First-principles data

crystal & space group & system & method & remark & result \\
\hline
alpha-quartz silicon dioxide & P3$_2$21, no. 154 & substitutional C on the O site, charge -2, atom: O with 1 Si at 1.54 Å, 1.9 Å from the defect & HSE06 ΔSCF on r2SCAN geometries & such values missed their lab check & change in oxygen 1s binding energy from its perfect-crystal value -5.75 eV \\
gas-phase reaction ZnCl(NHEt) → ZnCl + NHEt & - & - & r2SCAN-D4//PBE0-D3(BJ) & not checked against measurements & enthalpy of bond dissociation at 298 K 290.9 kJ mol⁻¹ \\
surface reaction CH$_3$C* + O* ⟶ CH$_2$C* + OH* on the Ru(10-15) slab & - & - & RPBE//rev-vdW-DF2 & not checked against measurements & reaction energy E$_{rxn}$, non-interacting separate adsorbates 0.03 eV \\
the gas-phase dissociative ionization e⁻ + GaMe2(iBu) → GaMe(iBu)⁺ + CH3 + 2 e⁻ & - & - & r2SCAN-D4//ωB97X-D3(BJ) & not checked against measurements & thermodynamic energy threshold E$_{thr}$ at 0 K 8.68 eV \\
bare Ir(111) & - & Cl atom (in Cl3Ge; bonded to Ge) of reacted GeCl4 (split into Cl3Ge (on Ir) and Cl (on Ir)), coverage 0.98 per nm² & r2SCAN ΔSCF on r2SCAN+rVV10 geometries & not checked against measurements; other products may be lower & initial-state part of BE(Cl 2p3/2) + Φ(adsorbate-free surface) − BE(2p3/2 of Ge-bonded Cl in GeCl$_4$ gas) 0.04 eV \\
silicon-I & - & complex of a F interstitial defect and a Si vacancy, total magnetization (μB): 0 for q = +1, 1 for q = 0 & r2SCAN & this method missed its lab check & (1+/0) thermodynamic transition level above the valence band edge 0.20 eV; (1+/0) thermodynamic transition level below the conduction band edge 0.57 eV \\
gaseous ScCl2I⁻ & - & doublet, anion of: dichloroiodoscandium & ωB97X-D3(BJ) & - & harmonic wavenumber of normal mode 1 of 6 in order of increasing frequency 60 cm^-1; harmonic wavenumber of normal mode 2 of 6 in order of increasing frequency 74 cm^-1; harmonic wavenumber of normal mode 3 of 6 in order of increasing frequency 77 cm^-1; harmonic wavenumber of normal mode 4 of 6 in order of increasing frequency 201 cm^-1; harmonic wavenumber of normal mode 5 of 6 in order of increasing frequency 344 cm^-1; harmonic wavenumber of normal mode 6 of 6 in order of increasing frequency 387 cm^-1 \\
amorphous InGaZnO4 of low density (5.24 g/cm³) & - & In atom (bonded to 6 O; to 5 O without the defect; 3.42 Å from the defect) at an O vacancy holding two H (charge 0; as two H on metals; the missing O was bonded to 2 In and 2 Zn; nearest metals In at 1.9 Å, In at 2.2 Å, Zn at 2.3 Å, Zn at 2.3 Å and Ga at 3.4 Å) & HSE06 on r2SCAN geometries & such values missed their lab check, which had only other elements; a learned potential made the glass; the sign means little, as η is near 1 & C_Q (e²qQ/h) of ¹¹⁵In 236 MHz \\
H-covered Si(001)-2×1, strained by −3.0% in its plane & - & neutral P atom on Si's site, 2.22 nm² cell & HSE06-D3(BJ)//r2SCAN+rVV10 & r2SCAN+rVV10 missed its lab check; its electronic state is in doubt & E$_{seg}$, 9th → 6th layer (negative if favorable) 0.01 eV; segregation energy from the ninth atomic layer to the top atomic layer, with that site's H gone to the gas as ½ H2 (negative if favourable) -0.65 eV \\
bare β-Si3N4(0001) & - & surface Si atom (bonded to 3 N, and to C of the adsorbate; 0.2 Å below the adsorbate-free surface's top heavy atom; one of 2 alike) beside reacted ZnEt2 (split into C2H5Zn (on N and Si) and C2H5 (on Si)), coverage 0.67 per nm² & r2SCAN ΔSCF on r2SCAN+rVV10 geometries & its lab check passed, but had no case like this; the surface is metastable, as it has a lower form; other products may be lower & Si 2p3/2 BE (vs. E$_{vac}$ of the adsorbate-free surface, one-point calibration to experiment) 106.08 eV; XPS chemical shift of Si 2p3/2 from the substrate component -0.73 eV; Si 2p3/2 initial-state shift vs. the substrate line -0.70 eV; core-hole screening contribution to the Si 2p3/2 BE shift relative to the substrate signal -0.03 eV \\
HfCo$_6$Ge$_6$ & P6/mmm, no. 191 & r2SCAN-optimized geometry & r2SCAN + Boltzmann transport with a constant relaxation time & this method missed its lab check on Hall coefficients for a constant mean free path; so anisotropic that a polycrystal's value can lie far from the mean & 295 K ordinary Hall coeff. (low field, B along a, − for electrons, + for holes) 2.07 ×10⁻¹⁰ m³/C; R$_H$ (ordinary, B → 0, B ∥ c, T = 295 K, negative if electron-like) 5.67 ×10⁻¹⁰ m³/C; orientation-averaged normal Hall coefficient at 295 K (low field, negative for n-type conduction) 3.27 ×10⁻¹⁰ m³/C \\
8-cation-layer free-standing (100) slab of NaCl-type MgO (Fm-3m) & - & biaxially strained by +2%, no adsorbates & r2SCAN+rVV10 & the same calculation in HSE06 missed its lab check; the k-mesh can miss a band edge & ionisation energy I from bulk E$_v$ (mean of top and bottom faces) 5.45 eV \\
diffusion of the Ni self-interstitial along the coincidence interface of NiAl(110) with bcc Ta(110) & - & 2:3 coincidence cell, rotation angle 0°, Ta strained by 0.1% and 0.1% & r2SCAN & this method missed its lab check; an idealized interface & migration barrier E$_m$, [001] direction 0.48 eV \\
wurtzite Al0.75Sc0.25N with O on 6.25% of the anion sites and compensating vacancies on 2.08% of the cation sites & - & (0001) film at -2% biaxial strain, one quasi-random Al35Sc12N45O3 cell & PBEsol & not checked against measurements & static dielectric constant perpendicular to c at fixed strain 9.18; ε$_{33}$^S (static) 11.52 \\
wurtzite Al0.67Sc0.33N with Zn on 18.8% of the cation sites and compensating vacancies on 6.25% of the N sites & - & stress-free, one quasi-random Al23Sc16Zn9N45 cell, uniform polarization reversal through the layered hexagonal structure & r2SCAN+rVV10 & this method missed its lab check; real films switch at far lower fields & E$_c$,int from the path's maximum slope, forward direction 12.4 MV/cm; E$_c$,int from the path's maximum slope, backward direction 8.2 MV/cm \\
amorphous phase of In-Ga-Zn-O with 3:1:2 cation stoichiometry & - & O atom (neighbours Zn at 1.92 Å (which has 5 O), In at 2.07 Å (5 O), In at 2.10 Å (6 O)), defect-free quenched configuration #1, spectral broadening 1 eV, measured ZnO peak used as the energy calibration standard & r2SCAN with half a core hole & not checked against measurements; a learned potential made the glass & O K-edge absorption cross section at the 1st of 3 peaks 0.75 Mb; maximum cross-section σ$_{max}$ of O K-edge absorption peak 2 of 3 0.98 Mb; photoabsorption cross-section σ at the 3rd of 3 O K-edge peaks 0.55 Mb \\
BPSG with an atomic ratio B:P:Si = 3:2:14 (modeled as Si$_{28}$B$_6$P$_4$O$_{75}$) & - & one HCl molecule & rev-vdW-DF2 on r2SCAN+rVV10 geometries & not checked against measurements; the glass is a bond-switching model; for the intact gas, which may also react with the glass; in some cells the gas reacts beyond the saddle, or the top is approximate, as no saddle converged & median permeation barrier over 5 cells (highest point on the lowest-barrier path through the glass, relative to the free gas) 0.99 eV; 5-cell median of the bottleneck energy on the easiest diffusion path through the glass, relative to the most stable site 1.46 eV \\
low-k organosilicate glass (SiCOH) with a 1:1 CH3:Si ratio (Si$_{22}$C$_{22}$O$_{33}$H$_{66}$ supercell) & - & reaction Si-CH3 + HF → Si-F + CH4 of one molecule with one Si-CH3 bond, one typical bond, r = 1.84 Å, θ(Si–C–X) = 110°/111°/112°, nearest neighbors of attacked Si: 3 O and 1 C, of leaving C: 3 H and 1 Si & rev-vdW-DF2 on r2SCAN+rVV10 geometries & the same calculation in r2SCAN+rVV10 missed its lab check on reaction energies; the glass is a bond-switching model & reaction energy (relative to the gas-phase molecule and pristine glass, by-product in the gas phase, negative if exothermic) -1.50 eV \\
process e⁻ + MoCl(CO)$_4$ → MoCl(CO)$_3$⁻ + CO (DEA, gas phase) & - & - & r2SCAN-D4//ωB97X-D3(BJ) & not checked against measurements & thermodynamic energy threshold E$_{thr}$ at 0 K -2.34 eV \\
clean (110) surface of tungsten & - & reaction WCl5 → WCl4* + Cl* at a full inhibitor layer of acetylacetone (enol) (bound by Hacac → C5H7O2* + ½ H2; 2.7 per nm²), lateral cell area: 1.48 nm² & r2SCAN+rVV10 & not checked against measurements; the top may be a constrained point on the way into the layer & energy of the transition state with respect to the separated reactants -0.20 eV \\
I transfer to the surface, SiIOC(CH$_3$)(CHC(CH$_3$)(O))* → SiOC(CH$_3$)(CHC(CH$_3$)(O))* + I*, on Si-terminated NiSi$_2$(111) & - & - & rev-vdW-DF2 & not checked against measurements & reaction energy E$_{rxn}$, non-interacting separate adsorbates -0.05 eV \\
gas-phase reaction MoH2Cp2 + Si(OH)2(OSiH3)2 → MoH(OSi(OH)(OSiH3)2)Cp2 + H2 & - & second reactant: a molecular model of a geminal silanol; surface modeled: silica & ωB97M-V//ωB97X-D3(BJ) & - & κ$_{Eck}$ at 100 °C for the highest-lying TS 1.2; κ$_{Eck}$ at 200 °C for the highest-lying TS 1.1; κ$_{Eck}$ at 300 °C for the highest-lying TS 1.1; κ$_{Eck}$ at 400 °C for the highest-lying TS 1.1 \\
a Si dangling bond (backed by three Si) near the interface of HfO2/SiO2 on Si(001) & - & 0.4 Å into the Si from interface 1, the upper (001) face of Si against SiO2, total charge +1, reaction: Si-H + H on an anion → bare Si + H2 & HSE06 & one path at one site in one model; the reactants have a lower arrangement; the products have a lower arrangement; this method missed its lab check & E$_{FS}$ − E$_{IS}$ 0.37 eV \\
amorphous Al2O3 on amorphous InGaZnO4 & - & O atom (bonded to 3 Al at 1.77 to 1.80 Å; 2.7 Å from the defect's centre; 1.5 Å into the amorphous Al2O3 from the interface) at an O vacancy with added N (charge +1; 0.1 Å into the amorphous InGaZnO4 from the interface) in a stack & r2SCAN ΔSCF on HSE06 geometries & atoms' shifts narrowly missed their lab check; one small model of the interface; includes a wider rearrangement of the stack & O 1s chemical shift relative to the same atom in the absence of the defect 0.52 eV \\